Calculated properties

crystal  case  functional  remark  Zn 2p BE shift vs. mean Zn BE of the defect-free film [eV]
InGaZnO4 in the amorphous phase  Zn atom (neighbours O at 2.02, 2.04, 2.06, 2.18 and 2.19 Å; nearest metal In at 3.01 Å; 2.25 Å from the defect) at interstitial H (charge +1; as a hydroxyl; nearest metals Zn at 2.2 Å, In at 2.6 Å, Ga at 2.7 Å, In at 2.8 Å and Ga at 2.9 Å)  r²SCAN ΔSCF  not checked against measurements; a learned potential made the glass; without the cell's charged background, about 0.2 eV higher per unit of positive charge  0.42